amino-functionalized (001) facet of monoclinic-phase HfO2, carrying 3.8 NH2 bridges and 3.8 OH bridges per nm², N atom (in C6H18HfN3; bonded to 2 C and Hf; one of 2 alike) of the adsorbed product of the step N-H* + Hf(NMe2)4 → N-Hf(NMe2)3* + HNMe2, surface coverage 0.95 nm⁻² | r2SCAN+rVV10 (remark: the surface is metastable, as it has a lower form; the product may have lower forms) | shortest bond length N-C: 1.44 Å | longest bond length N-C: 1.45 Å | bond length N-Hf: 2.07 Å | height above the adsorbate-free surface's top heavy atom: 2.4 Å
amorphous In-Ga-Zn-O (In:Ga:Zn = 3:1:1), O atom (neighbours In at 2.07 Å (which has 3 O), Zn at 2.09 Å (4 O), In at 2.12 Å (5 O), In at 2.23 Å (6 O); 3.03 Å from the defect) at an O vacancy (charge +1; the missing O was bonded to 2 In and 1 Zn; nearest metals In at 1.5 Å, In at 2.5 Å, Zn at 2.7 Å, Ga at 3.2 Å and In at 3.5 Å) | HSE06 on r2SCAN geometries (remark: not checked against measurements; a learned potential made the glass; this form is never the stable one in HSE06) | isotropic ¹⁷O hyperfine coupling: -61.0 MHz | principal ¹⁷O hyperfine value (smallest in size): -45.7 MHz | principal ¹⁷O hyperfine value (middle in size): -46.4 MHz | principal ¹⁷O hyperfine value (largest in size): -90.8 MHz
germanium dangling bond with two O back-bonds and one Ge back-bond near the GeO2/Ge(001) interface (model no. 2), 1.1 Å into the amorphous GeO2 from interface 1, total charge 0, reaction: Ge• + H2 → Ge-H + H | LC-ωPBE + transition-state theory with a kT/h prefactor (remark: one path at one site in one model; not checked against measurements) | log10 of the zero-point-corrected forward rate per second (at 125 °C): 0.7 | log10 of the zero-point-corrected forward rate per second (at 400 °C): 5.9
gas-phase dissociative ionization e⁻ + RhCp(cod) → Rh(cod) + Cp⁺ + 2 e⁻, cod: 1,5-cyclooctadiene | B2GP-PLYP-D3(BJ)//ωB97X-D3(BJ) (remark: not checked against measurements) | thermochemical threshold energy at 0 K: 12.49 eV
reaction MoCp2Cl* → MoCp2* + Cl* on Mo(110) | rev-vdW-DF2 (remark: the barrier may be far too high, as the path may not begin at the reactant's lowest pose) | Mo-Cl distance in the transition state (breaking bond): 3.03 Å | magnitude of the transition state's imaginary frequency (rigid slab): 146 cm-1 | net Bader charge on the adsorbate in the transition state: -1.39 e | zero-point correction to the forward barrier: 0.08 eV
hexagonal SiC (silicon carbide) (space group P63mc, hexagonal), (11-20) prismatic stacking fault, rigid-body shift (1/2)[1-101] | DFT-r2SCAN | expansion normal to the fault: 0.151 Å
α-cristobalite SiO2(101) surface with 4.9 single silanols/nm², etch step (*O)2SiF2 + CHF3(g) → (*O)SiF3 + *OCHF2 (CHF3 breaking the Si-O back bond; once the site has reacted with 1 HF), A_cell = 1.63 nm² | r2SCAN+rVV10 | highest occupied level of the slab (before the step, relative to vacuum): -8.20 eV | lowest unoccupied level of the slab (before the step, relative to vacuum): -1.59 eV | change in the cell's outward dipole (at the transition state, from the surface before the step): 0.30 e Å
aqueous species ScF(H2O)5²⁺, octahedral coordination, spin singlet | B3LYP-D4/C-PCM with no outer waters | highest harmonic wavenumber: 3837 cm-1
surface step CH3C(O)CHCCHC* + O* → CH2C(O)CHCCHC* + OH* on the (0001) face of ruthenium | harmonic transition-state theory on r2SCAN+rVV10//rev-vdW-DF2 (remark: the same calculation in rev-vdW-DF2 missed its lab check on barriers; the barrier may be too low, as DFT didn't follow the whole path) | log10 of the forward rate constant in s⁻¹ (200 °C, per site at unit coverages): -4.0 | log10 of the forward rate constant in s⁻¹ (300 °C, per site at unit coverages): -1.1 | log10 of the forward rate constant in s⁻¹ (400 °C, per site at unit coverages): 0.9 | log10 of the backward rate constant in s⁻¹ (300 °C, per site at unit coverages): 2.4
isolated neutral Ca–Sr atom pair, lowest electronic state found, classical scattering, repulsive part of the potential, vs. center-of-mass energy | scalar-relativistic ωB97M-V (remark: not checked against measurements) | momentum-transfer cross section (at 100 eV): 4.49 Å² | momentum-transfer cross section (at 300 eV): 2.58 Å² | momentum-transfer cross section (at 1000 eV): 1.26 Å² | momentum-transfer cross section (at 3000 eV): 0.604 Å²
Si(111) with a single fluorine atom chemisorbed on each first-layer silicon atom, etch step (*Si)2SiF2 + H2O(g) → (*Si)SiF2(OH) + *SiH (H2O breaking the Si-Si back bond; once the site has reacted with 1 F2), A_cell = 1.15 nm² | r2SCAN+rVV10 (remark: an adsorbed atom starts beneath the surface; other bonds change too) | zero-point correction to the reaction energy (from the separated reactants to the product): 0.02 eV
layered hexagonal (held flat) AlN with Zn on 8.33% of the cation sites and Si on 8.33% of the cation sites, clamped to the wurtzite phase's (0001) plane at +3% biaxial strain, one quasi-random Al40Zn4Si4N48 cell | HSE06 on r2SCAN+rVV10 geometries (remark: this method missed its lab check) | calculated band gap (counting any defect levels): 4.4 eV
amorphous InGaZnO4, O atom (bonded to 1 In, 1 Ga and 1 Zn; 2.95 Å from the defect) at interstitial H (charge +1; as a hydroxyl; nearest metals Zn at 2.3 Å, Zn at 2.4 Å, Zn at 2.5 Å, In at 2.5 Å and In at 2.7 Å) | DFT-r2SCAN (remark: not checked against measurements; a learned potential made the glass; without the cell's charged background, about 0.2 eV higher per unit of positive charge; with the core hole its sign may differ) | initial-state O 1s binding-energy shift (relative to its element's mean in the defect-free film): -0.48 eV | initial-state O 1s binding-energy shift (relative to the same atom without the defect): 0.10 eV
AlN(0001), with three F for every four top Al atoms, band of the Al-F stretch of F bonded to Al (3 modes per cell), 1.0 nm² per periodic cell | rev-vdW-DF2 (remark: the slab has an unscreened polarization field) | mean length of the stretching bonds: 1.689 Å
an O vacancy with added 2 H near the interface of amorphous SiO2 on amorphous InGaZnO4, 5.6 Å into the amorphous SiO2 from interface 1 | HISS (remark: one site in one model; not checked against measurements) | binding energy (positive if bound) relative to 2 free H atoms (charge +2 before and after): 5.31 eV | binding energy (positive if bound) relative to 2 free H atoms (charge +1 before and after): 4.28 eV | binding energy (positive if bound) relative to 2 free H atoms (charge 0 before and after): 5.09 eV | binding energy (positive if bound) relative to 2 free H atoms (Fermi level at the CBM of amorphous InGaZnO4): 5.31 eV
clean Si0.75Ge0.25(001)-2×1, band of the Ge-H stretch of GeH3 bonded to Si (one mode per cell) at the reacting site after the step GeH4(g) → GeH3* + H* (at the two atoms of one dimer (bare Si and bare Si)), 2.4 nm² cell | rev-vdW-DF2 (remark: not checked against measurements; the product may have lower forms) | infrared intensity (per cell, field normal to the surface): 35 km/mol
the reaction CH3C(CH2)(CH3)NH2* → CH3C(CH2)CH3* + NH2* on Cu(111) | harmonic transition-state theory on r2SCAN+rVV10//rev-vdW-DF2 (remark: the same calculation in rev-vdW-DF2 missed its lab check on barriers) | log10 of the forward rate constant in s⁻¹ (200 °C): 2.6 | log10 of the forward rate constant in s⁻¹ (300 °C): 4.7 | log10 of the forward rate constant in s⁻¹ (400 °C): 6.2 | log10 of the backward rate constant in s⁻¹ (300 °C, per site at unit coverages): 2.7
GaAs (F-43m) with a substitutional germanium concentration of 1.4×10²¹ cm⁻³ (6.25% of the arsenic sublattice), periodically doped with neutral impurities, r2SCAN cell parameters from before doping, excluding SOC | DFT-r2SCAN (remark: not checked against measurements) | number of free holes per dopant: 1
amorphous In-Ga-Zn-O (In:Ga:Zn = 2:3:1), O atom (bonded to 2 In and 1 Ga; 3.23 Å from the defect) at an O vacancy (charge +2; the missing O was bonded to 1 In and 2 Ga; nearest metals Ga at 2.2 Å, In at 2.3 Å, Ga at 2.4 Å, Ga at 3.4 Å and Zn at 3.5 Å) | LAK on r2SCAN geometries (remark: such values missed their lab check; a learned potential made the glass) | quadrupole coupling C_Q of ¹⁷O: 4.34 MHz
O at the Σ9 (114)[1-10] symmetric tilt grain boundary in bcc W, one solute atom per 0.85 nm² | DFT-r2SCAN (remark: this method missed its lab check) | segregation energy from an interstitial site in bulk W (negative if bound) (most stable site): -3.14 eV
gaseous Se(SiMe3)2, name: bis(trimethylsilyl)selenium | ωB97M-V//ωB97X-D3(BJ) (remark: not checked against measurements; the ion is at best metastable) | adiabatic electron affinity: -0.74 eV | anion vertical detachment energy: 1.55 eV
HfZrO4 (space group Pc), Ge on Hf's site, polar orthorhombic phase, Hf and Zr in alternate (001) planes, charge +1, spin 1/2, about C1 symmetry, nucleus: O with 2 Hf at 2.05 to 2.13 Å and 1 Zr at 2.17 Å, 4.99 Å from the atom with the most spin | r2SCAN on HSE06 geometries (remark: in a test radical the isotropic part was over 25% off the all-electron value) | isotropic ¹⁷O hyperfine coupling a: -5.06 MHz | axial ¹⁷O hyperfine coupling b (A∥ = a + 2b): -4.81 MHz
wurtzite ZnO (space group P63mc), Ag on Zn's site next to interstitial H, charge 0, Cs symmetry | RPBE at r2SCAN's lattice | bond length H-O (at the defect): 0.987 Å
bare TiN(100), N atom (in N2; bonded to N, and to Ti of the surface) of reacted N2O (split into N2 (on Ti) and O (on Ti)), coverage 0.86 per nm² | RPBE ΔSCF on r2SCAN+rVV10 geometries (remark: its lab check passed, but had no case like this; other products may be lower) | core-level N 1s binding energy (from the Fermi level, calibrated to one measured line): 400.14 eV | core-level N 1s binding-energy shift (relative to the substrate's own line): 2.92 eV
hydroxylated α-Al2O3(0001) (15.3 bridging OH/nm²), Si atom (in C3H9Si; bonded to 3 C, and to O of the surface) of the adsorbed product of the step O-H* + SiMe3Cl → O-SiMe3* + HCl, surface coverage 0.73 nm⁻² | r2SCAN ΔSCF on r2SCAN+rVV10 geometries (remark: not checked against measurements; the product may have lower forms) | core-level Si 2p3/2 binding-energy shift (relative to Si bonded to 3 C and Cl in gaseous SiMe3Cl): -1.99 eV | initial-state part of the Si 2p3/2 shift (relative to Si bonded to 3 C and Cl in gaseous SiMe3Cl): -1.18 eV | final-state (screening) part of the Si 2p3/2 shift (relative to Si bonded to 3 C and Cl in gaseous SiMe3Cl): -0.81 eV
an adatom of Na on free-standing monolayer 2H-MoS2 | DFT-HSE06 (remark: depends on the cell's size; not checked against measurements) | formation energy when neutral (from bcc Na): -0.18 eV
cubic Pd (palladium) (space group Fm-3m, cubic), C_i, minimum-energy position, CN = 6 (C–Pd), via dissociation of CH4 into dissolved C and free H2 | DFT-r2SCAN (remark: this method missed its lab check on heats of solution; run without spin, though r2SCAN would give the crystal moments) | solution energy (without zero-point energy): 1.73 eV | solution energy (with zero-point energy): 1.16 eV
cubic ordered In0.75Al0.25As (space group P-43m, cubic), P_i, atomically ordered alloy | DD-RSH-CAM (remark: a lower state may be missing; a charge may not be stable; a further charge may be stable; this method missed its lab check) | highest stable charge: 3 e
Hf replacing Ti at the 180° (100) DW in tetragonal-phase BaTiO3, epitaxially strained to SrTiO3 (a and b fixed), charge state q = 0, defect at fractional coordinates (0.5, 0.5, 0.5) of the non-polar parent cell, one defect per 65 Å² of wall, planar wall motion | HSE06 on r2SCAN+rVV10 geometries (remark: not checked against measurements; may not be converged with the cell's length) | barrier for the wall to step through the defect (easier direction): 0.225 eV | barrier for the wall to step through the defect (harder direction): 0.225 eV | highest overall climb for the wall to pass the defect (easier direction): 0.441 eV | highest overall climb for the wall to pass the defect (harder direction): 0.441 eV | barrier for the same area of wall without the defect: 0.413 eV
dissociation of gaseous HfO(OH)⁻ into HfO and OH⁻ | ωB97M-V//ωB97X-D3(BJ) (remark: not checked against measurements) | dissociation energy at 0 K: 4.50 eV
amorphous In-Ga oxide (In:Ga = 3:1), O atom (bonded to 2 In and 1 Ga; 2.33 Å from the defect) at an O vacancy (charge +2; the missing O was bonded to 3 In and 1 Ga; nearest metals In at 2.2 Å, Ga at 2.3 Å, In at 2.3 Å, In at 2.8 Å and Ga at 3.1 Å) | DFT-r2SCAN (remark: not checked against measurements; a learned potential made the glass; without the cell's charged background, about 0.2 eV higher per unit of positive charge; with the core hole its sign may differ) | initial-state O 1s binding-energy shift (relative to its element's mean in the defect-free film): 0.05 eV | initial-state O 1s binding-energy shift (relative to the same atom without the defect): 0.37 eV
process e⁻ + RuCl(OH) → RuCl + OH⁻ (dissociative attachment, gas phase) | ωB97M-V//ωB97X-D3(BJ) (remark: not checked against measurements) | thermochemical threshold energy at 0 K: 1.92 eV